Relaxed structures from a DFT study of interstitial H at the metastable form of the coincidence interface of C54 TiSi2(001) with N-terminated wurtzite AlN(000-1)

They can include metastable forms and reference structures, such as a clean host or a free molecule. Learned potentials proposed many of the starting structures, and made any amorphous part.

A slab (Al36HN36Si54Ti27, net moment 5 μB), relaxed in r2SCAN with the first 30 atoms held:
154
Lattice="9.5153 0 0 4.7153 8.2648 0 0 0 36.88" pbc="T T F"
N 11.171 5.067 13.536
N 3.264 2.288 13.556
N 4.846 5.055 13.551
N 8.016 5.071 13.63
N 9.573 7.799 13.648
N 6.41 7.801 13.685
N 6.425 2.31 13.767
N 9.617 2.317 13.761
N 12.746 7.788 13.779
Al 3.284 0.491 14.213
Al 4.761 3.267 14.203
Al 11.278 3.281 14.186
Al 6.401 5.943 14.205
Al 12.765 5.861 14.19
Al 9.617 5.959 14.163
Al 6.406 0.45 14.312
Al 9.639 0.461 14.348
Al 8.016 3.275 14.295
Si 3.304 4.128 16.388
Si 3.281 1.24 16.669
Si 5.774 5.519 16.674
Si 10.285 5.495 16.679
Si 0.882 0.023 16.814
Si 5.889 0.046 16.786
Ti 5.778 2.685 16.751
Ti 10.445 2.698 16.806
Si 8.1 3.957 16.783
Ti 8.064 6.863 16.813
Ti 12.829 6.898 16.798
Si 8.169 1.311 16.921
N 3.279 0.467 6.526
N 8.025 3.222 6.497
N 12.767 5.977 6.543
N 6.453 0.467 6.554
N 9.624 0.472 6.555
N 4.849 3.22 6.575
N 11.195 3.221 6.565
N 6.425 5.976 6.56
N 9.598 5.974 6.577
Al 3.223 2.261 6.863
Al 6.497 2.332 6.879
Al 9.593 2.358 6.857
Al 7.985 5.003 6.866
Al 11.239 5.037 6.866
Al 4.811 5.102 6.872
Al 6.46 7.815 6.864
Al 9.531 7.845 6.881
Al 12.755 7.754 6.881
N 3.283 2.315 8.841
N 6.425 2.283 8.827
N 9.603 2.273 8.834
N 4.853 5.034 8.84
N 8.017 5.064 8.834
N 11.156 5.061 8.845
N 6.374 7.815 8.829
N 9.612 7.805 8.829
N 12.752 7.849 8.828
Al 3.274 0.463 9.231
Al 11.184 3.213 9.245
Al 12.764 5.986 9.218
Al 6.458 0.47 9.344
Al 9.615 0.472 9.348
Al 4.859 3.211 9.316
Al 8.025 3.211 9.264
Al 6.425 5.982 9.28
Al 9.59 5.979 9.311
N 3.276 0.451 11.196
N 4.869 3.21 11.233
N 11.181 3.212 11.203
N 6.431 5.987 11.214
N 9.584 5.987 11.223
N 12.771 5.998 11.187
N 6.461 0.472 11.289
N 9.614 0.469 11.294
N 8.02 3.212 11.252
Al 11.184 5.06 11.628
Al 3.262 2.29 11.652
Al 4.842 5.064 11.652
Al 8.007 5.061 11.696
Al 6.417 7.808 11.735
Al 9.57 7.812 11.714
Al 6.439 2.308 11.765
Al 9.616 2.31 11.754
Al 12.756 7.797 11.775
Si 4.469 3.387 18.817
Ti 11.665 4.773 18.782
Ti 4.538 0.639 18.871
Si 2.231 2.043 18.874
Si 6.93 2.026 18.922
Si 9.268 3.374 18.926
Ti 6.906 4.776 18.887
Si 4.563 6.163 18.873
Si 9.325 6.168 18.886
Si 6.841 7.517 18.904
Si 11.615 7.512 18.92
Ti 9.311 0.637 19.021
Ti 2.162 0.652 21.029
Si 4.573 2.056 21.003
Si 2.107 3.396 21.005
Si 6.882 3.383 21.041
Ti 4.533 4.761 21.018
Ti 9.282 4.785 21.039
Si 11.703 6.133 21.008
Si 6.937 6.164 21.036
Si 9.239 7.526 21.027
Ti 6.938 0.633 21.052
Si 9.326 2.055 21.077
Si 4.482 7.475 21.073
Si 5.693 1.339 23.141
Ti 10.462 6.823 23.143
Si 8.103 8.239 23.144
Si 0.947 1.313 23.166
Ti 3.342 2.724 23.155
Ti 8.11 2.715 23.183
Si 5.753 4.093 23.165
Si 10.524 4.114 23.176
Si 3.298 5.44 23.17
Si 8.054 5.437 23.163
Ti 5.71 6.824 23.171
Si 12.872 8.226 23.185
Si 10.465 8.247 25.221
Si 3.317 1.331 25.267
Si 8.086 1.324 25.311
Ti 5.733 2.7 25.322
Ti 10.486 2.694 25.298
Si 3.342 4.113 25.34
Si 8.126 4.102 25.328
Si 5.696 5.422 25.294
Ti 8.086 6.846 25.275
Ti 12.859 6.838 25.324
Si 5.737 8.227 25.284
Si 10.432 5.482 25.357
Ti 4.528 0.623 27.345
Si 11.545 7.662 27.327
Ti 9.264 0.594 27.436
Si 4.473 3.328 27.426
Si 9.39 3.507 27.379
Si 6.833 7.57 27.381
Si 2.152 1.843 27.517
Ti 6.89 4.783 27.469
Si 4.72 6.181 27.483
Si 9.173 6.232 27.532
Si 6.901 1.953 27.571
Ti 11.697 4.937 27.574
Si 8.874 2.196 29.334
Si 12.892 7.062 29.305
Si 4.582 2.026 29.483
Si 2.149 3.18 29.53
Ti 4.509 4.647 29.529
Ti 10.269 7.354 29.51
Si 6.767 3.358 29.614
Ti 9.346 4.733 29.579
Si 11.716 5.369 30.39
H 8.966 6.389 30.387

A slab (Al36N36Si54Ti27, net moment 4.4 μB), relaxed in r2SCAN with the first 30 atoms held:
153
Lattice="9.5153 0 0 4.7153 8.2648 0 0 0 36.88" pbc="T T F"
N 11.171 5.067 13.536
N 3.264 2.288 13.556
N 4.846 5.055 13.551
N 8.016 5.071 13.63
N 9.573 7.799 13.648
N 6.41 7.801 13.685
N 6.425 2.31 13.767
N 9.617 2.317 13.761
N 12.746 7.788 13.779
Al 3.284 0.491 14.213
Al 4.761 3.267 14.203
Al 11.278 3.281 14.186
Al 6.401 5.943 14.205
Al 12.765 5.861 14.19
Al 9.617 5.959 14.163
Al 6.406 0.45 14.312
Al 9.639 0.461 14.348
Al 8.016 3.275 14.295
Si 3.304 4.128 16.388
Si 3.281 1.24 16.669
Si 5.774 5.519 16.674
Si 10.285 5.495 16.679
Si 0.882 0.023 16.814
Si 5.889 0.046 16.786
Ti 5.778 2.685 16.751
Ti 10.445 2.698 16.806
Si 8.1 3.957 16.783
Ti 8.064 6.863 16.813
Ti 12.829 6.898 16.798
Si 8.169 1.311 16.921
N 3.279 0.467 6.529
N 8.024 3.222 6.5
N 12.767 5.977 6.546
N 6.453 0.467 6.555
N 9.625 0.471 6.556
N 4.849 3.221 6.576
N 11.195 3.221 6.565
N 6.425 5.976 6.56
N 9.597 5.973 6.578
Al 3.226 2.26 6.866
Al 6.496 2.332 6.88
Al 9.591 2.357 6.859
Al 7.979 5.006 6.864
Al 11.238 5.04 6.869
Al 4.817 5.105 6.87
Al 6.461 7.808 6.862
Al 9.531 7.844 6.882
Al 12.756 7.754 6.883
N 3.281 2.315 8.842
N 6.425 2.283 8.828
N 9.604 2.274 8.834
N 4.851 5.032 8.842
N 8.02 5.062 8.835
N 11.156 5.059 8.845
N 6.374 7.818 8.831
N 9.612 7.805 8.83
N 12.752 7.85 8.829
Al 3.274 0.463 9.231
Al 12.765 5.986 9.218
Al 6.458 0.47 9.345
Al 9.615 0.472 9.349
Al 4.858 3.212 9.316
Al 8.025 3.212 9.264
Al 11.183 3.213 9.251
Al 6.425 5.982 9.271
Al 9.59 5.978 9.312
N 3.276 0.451 11.196
N 4.869 3.21 11.234
N 11.181 3.212 11.206
N 6.431 5.987 11.211
N 9.585 5.987 11.224
N 12.77 5.998 11.188
N 6.461 0.471 11.289
N 9.614 0.469 11.295
N 8.021 3.211 11.253
Al 11.184 5.06 11.629
Al 3.263 2.289 11.653
Al 4.843 5.064 11.65
Al 8.007 5.061 11.694
Al 6.417 7.807 11.733
Al 9.57 7.811 11.714
Al 6.439 2.308 11.765
Al 9.615 2.31 11.755
Al 12.756 7.797 11.775
Si 4.471 3.389 18.818
Ti 11.666 4.774 18.781
Ti 4.539 0.64 18.871
Si 2.232 2.045 18.874
Si 6.931 2.029 18.922
Si 9.269 3.376 18.926
Ti 6.907 4.777 18.887
Si 4.563 6.164 18.873
Si 9.326 6.169 18.886
Si 6.842 7.52 18.904
Si 11.616 7.514 18.92
Ti 9.312 0.639 19.021
Ti 2.164 0.654 21.031
Si 4.574 2.058 21.004
Si 2.107 3.397 21.006
Si 6.882 3.384 21.041
Ti 4.535 4.763 21.018
Ti 9.284 4.787 21.04
Si 11.704 6.134 21.006
Si 6.938 6.167 21.036
Si 9.24 7.528 21.027
Ti 6.938 0.634 21.051
Si 9.327 2.057 21.077
Si 4.483 7.477 21.073
Si 5.696 1.342 23.141
Ti 10.463 6.824 23.14
Si 8.104 8.238 23.148
Si 0.949 1.316 23.166
Ti 3.342 2.725 23.155
Ti 8.111 2.719 23.182
Si 5.753 4.097 23.168
Si 10.524 4.119 23.182
Si 3.299 5.441 23.168
Si 8.055 5.44 23.167
Ti 5.71 6.825 23.171
Si 12.87 8.228 23.182
Si 10.463 8.248 25.216
Si 3.32 1.334 25.266
Si 8.091 1.328 25.305
Ti 5.733 2.702 25.325
Ti 10.491 2.696 25.299
Si 3.343 4.12 25.341
Si 8.127 4.109 25.325
Si 5.695 5.421 25.299
Ti 8.088 6.846 25.287
Ti 12.867 6.839 25.319
Si 5.74 8.229 25.283
Si 10.431 5.486 25.361
Ti 4.529 0.63 27.338
Si 11.565 7.67 27.305
Ti 9.269 0.606 27.431
Si 4.475 3.333 27.43
Si 9.379 3.496 27.376
Si 6.828 7.579 27.385
Si 2.154 1.848 27.528
Ti 6.896 4.792 27.481
Si 4.721 6.184 27.497
Si 6.91 1.961 27.578
Ti 11.687 4.944 27.582
Si 9.148 6.249 27.583
Si 12.905 7.048 29.307
Si 8.958 2.18 29.353
Si 4.606 2.027 29.487
Si 2.125 3.195 29.538
Ti 4.483 4.637 29.546
Ti 10.341 7.44 29.452
Si 6.799 3.363 29.611
Ti 9.311 4.685 29.562
Si 11.648 5.394 30.395
